At the DFT (LDA) level, monoclinic PbCdSn2Se2S2 [No. 12] (remark: doubtful: it includes the strain energy of another functional's geometry) shows a ΔH_mix relative to PbCdSn2Se4 (C2/m) and PbCdSn2S4 (C2/m) of 3.022 meV per atom.
According to DFT (LDA), monoclinic PbCdSn2SeS3 [No. 8] (remark: doubtful: the cell and its end members may not have kept one structure) has a ΔH_mix relative to PbCdSn2Se4 (C2/m) and PbCdSn2S4 (C2/m) of 3.396 meV per atom.